Simulation summary

low-density non-crystalline InGaZnO₄ (mass density 4.75 g/cm³), O atom (bonded to 1 In, 1 Ga and 1 Zn at 1.83 to 2.04 Å), quenched, defect-free, sample ID 2 | r2SCAN with semicore states (remark: such values missed their lab check; a learned potential made the glass) | NQCC C_Q for ¹⁷O: 5.30 MHz